Computed values

HSE03 run on sodium oxide NaO₃ [Imm2], (010) face, 16.2 Å thick finished: density of states within about 0.2 eV of the Fermi energy = 0.257 states/eV per atom
GGA-PBEsol run on Zr₂Ti₂CN₃ [R3m], (112̄0) face, 7.8 Å thick finished: density of states within about 0.2 eV of the Fermi energy = 0.409 states/eV per atom
vdW-DF-cx run on Nb3N [Pnma], (100) surface, 8.2 Å film finished: density of states within about 0.2 eV of the Fermi energy = 0.658 states/eV per atom
r2SCAN+rVV10 run on magnesium zinc aluminum germanide Mg₃ZnAl₃Ge₂ [P6̄2m], (101̄0) face, 5.8 Å thick finished: density of states within about 0.2 eV of the Fermi energy = 0.511 states/eV per atom
GGA-PBEsol run on intermetallic ScVAu₄ [P4/mmm], (110) face, 9.7 Å thick finished: density of states within about 0.2 eV of the Fermi energy = 0.694 states/eV per atom, maximum site-projected spin moment = 1.864 μ_B
DFT-LDA run on magnesium antimonide Mg₅Sb [Cmmm], (100) face, 11.1 Å thick finished: density of states within about 0.2 eV of the Fermi energy = 0.416 states/eV per atom
HSE06+D3(BJ) run on Hf2ZrTaSe8 [Pm], sheet, 1 layer finished: density of states within about 0.2 eV of the Fermi energy = 0.191 states/eV per atom
GGA-PBEsol run on YScAgCu [F-43m], (110) surface, 9.7 Å film finished: density of states within about 0.2 eV of the Fermi energy = 0.953 states/eV per atom